Within DFT (LDA), zinc-blende-type ZnO alloyed with Ca at a cation fraction of 50% (stress-free, one quasi-random Zn24Ca24O48 cell) (remark: the same calculation in HSE06 missed its lab check) is found to have a calculated band gap (counting any defect levels) of 2.01 eV.
A C atom (in CH3; bonded to 3 H, and to Si of the surface) of reacted GaMe3 (split into C2H6Ga (on Si) and CH3 (on Si)) on F-terminated Si(100)-(2×1) (one F per dimer atom) (coverage 0.85 per nm²) was studied in r2SCAN ΔSCF on r2SCAN+rVV10 geometries (remark: not checked against measurements; other products may be lower), where its core-level C 1s binding-energy shift (relative to C bonded to 3 H and Ga in gaseous GaMe3) equals 0.07 eV, its initial-state part of the C 1s shift (relative to C bonded to 3 H and Ga in gaseous GaMe3) equals 2.07 eV and its final-state (screening) part of the C 1s shift (relative to C bonded to 3 H and Ga in gaseous GaMe3) equals -2.00 eV.
Mo-terminated A15 Mo3Si(110) with a flat, clean surface (cut with its top layer 0.86 Å above the next (Mo) layer, termination variant 1, primitive surface cell) was studied in DFT (r2SCAN) (remark: not checked against measurements), where its fraction of electrons reflected into another band equals 0.37.
GaAs:C (F-43m, N_C = 6.9×10²⁰ cm⁻³, 3.12% of Ga sites) (periodic array of neutral dopants, at the undoped r2SCAN lattice, no spin-orbit coupling) was studied in LAK on r2SCAN geometries (remark: not checked against measurements), where its energy of the conduction valley at L relative to the band edge (undoped host) equals 0.269 eV.
Within DFT (PBEsol), the Σ57 (445)[1-10] symmetric tilt grain boundary in CsCl-type RuAl (remark: not checked against measurements) is found to have a grain boundary energy of 1.632 J/m².
An O atom (neighbours Ga at 1.85 Å (which has 4 O), Ga at 1.99 Å (4 O), Zn at 1.99 Å (4 O), In at 2.37 Å (5 O); 2.45 Å from the defect) at an O vacancy (charge 0; the missing O was bonded to 2 In and 1 Ga; nearest metals In at 1.6 Å, Ga at 1.9 Å, In at 2.0 Å, Ga at 3.2 Å and Ga at 3.2 Å) in amorphous 1:3:2 indium-gallium-zinc oxide was studied in HSE06 ΔSCF on r2SCAN geometries (remark: not checked against measurements; a learned potential made the glass), where its core-level O 1s binding-energy shift (relative to its element's mean in the defect-free film) equals 0.31 eV.
electron-induced dipolar dissociation (DD) of an isolated B(NH3) molecule into [NH3]⁺ and B⁻ was studied in CCSD(T)//ωB97X-D3(BJ) (remark: not checked against measurements; the neutral has a lower form), where its thermochemical threshold energy at 0 K equals 10.36 eV.
The initial uptake of MoCl5 after the inhibitor 1-hexene (100 Pa; a full layer wherever it stays) on bare W(110) vs. amorphous Si3N4, NH2 and NH densities 4.3 and 4.3 nm⁻² (precursor at 10 Pa) was studied in transition-state theory on rev-vdW-DF2//r2SCAN+rVV10 (no better than guessing on published processes) (remark: this method missed its lab check on sticking probabilities; first steps on ideal surfaces, not a film's selectivity; one patch of a glass that a learned potential made; the limits are for a further step that takes 1 s or no time; the slab has a lower form; this approach missed its lab check on selectivity; uptake on Si3N4 may be too high; uptake on W(110) is rough), where its lower limit of log10 of the uptake rate on W(110) over that on Si3N4 (550 °C) equals 0.2 and its upper limit of log10 of the uptake rate on W(110) over that on Si3N4 (550 °C) equals 1.2.
Within r2SCAN-D4//ωB97X-D3(BJ), gaseous AlHI (name: hydridoiodoaluminium) is found to have an adiabatic ionization energy of 7.27 eV.
Within harmonic transition-state theory on optB88-vdW//rev-vdW-DF2, MoO(NH)(OH)Cl2_ads → MoO(OH)Cl2_ads + NH_ads on Mo2N(001) (β phase, Mo/N surface termination) (remark: the same calculation in rev-vdW-DF2 missed its lab check on barriers; a lower path, on which other bonds change too, may exist; a much lower path may exist) is found to have a log10 of the forward rate constant in s⁻¹ (200 °C) of -1.0, a log10 of the forward rate constant in s⁻¹ (300 °C) of 1.6, a log10 of the forward rate constant in s⁻¹ (400 °C) of 3.5 and a log10 of the backward rate constant in s⁻¹ (300 °C, per site at unit coverages) of -4.8.
the reactant-complex minimum on the gas-phase potential energy surface for HN(CH3)2 + cyclo[OSiH2OSiH2OSiH2OSiH2] → CH3N(CH3)SiH2OSiH2OSiH2OSiH2OH (singlet; second reactant: a molecular model of a siloxane ring of four Si; surface modeled: silica) was studied in PW6B95-D3(BJ)//ωB97X-D3(BJ) (remark: not checked against measurements), where its enthalpy at 298 K relative to the separated reactants equals -27.4 kJ/mol.
Within DFT (r2SCAN), a Zn atom (neighbours O at 1.93, 1.95 and 1.96 Å; nearest metal Ga at 2.67 Å; 4.94 Å from the defect) at an O vacancy holding one H (charge 0; as H on metal; the missing O was bonded to 1 Ga and 2 Zn; nearest metals Zn at 1.8 Å, Zn at 2.1 Å, Zn at 2.7 Å, Zn at 2.8 Å and Ga at 2.8 Å) in Ga-Zn-O in the amorphous phase (Ga:Zn at. ratio 1:5) (remark: a learned potential made the glass; the structure isn't a minimum in HSE06; this form is never the stable one in HSE06) is found to have a net s spin on the atom (in its PAW sphere) of 0.047 electrons, a net p spin on the atom (in its PAW sphere) of 0.052 electrons and a net d spin on the atom (in its PAW sphere) of 0.009 electrons.
Within r2SCAN+rVV10, the reaction HBpin → B(pin)* + H* (HBpin = pinacolborane) on clean W(110) surface (1.13 nm² cell) (remark: this method missed its lab check on barriers) is found to have an activation barrier (from the adsorbed state) of 0.08 eV and a transition-state energy (relative to the separated reactants) of -2.20 eV.
Within optB88-vdW//rev-vdW-DF2, the elementary step SiClF3* + * → SiClF2* + F* on NbSi2(10-12) with Si termination (remark: not checked against measurements) is found to have a reaction energy (each species adsorbed separately) of -0.33 eV.
A surface Ni atom (bonded to 4 Si, and to Se of the adsorbate; 0.2 Å above the adsorbate-free surface's top heavy atom) beside intact adsorbed H2Se on pristine NiSi(010) in the Pnma setting with b as the smallest lattice parameter (coverage 0.89 per nm²) was studied in r2SCAN+rVV10 (remark: the thin slab distorts; the surface is metastable, as it has a lower form; at best metastable, as a reacted form is lower), where its shortest bond length Ni-Si equals 2.25 Å, its longest bond length Ni-Si equals 2.36 Å and its bond length Ni-Se (to the adsorbate) equals 2.42 Å.
polar orthorhombic (Pca21) HfO2 (clamped to the polar phase's (011) plane at -2% biaxial strain, in its own lowest orientation) was studied in HSE06 on r2SCAN+rVV10 geometries (remark: not checked against measurements), where its highest filled level relative to the polar Pca21 film's (aligned at the anions) equals 0.00 eV and its lowest empty level relative to the polar Pca21 film's (aligned at the anions) equals 0.00 eV.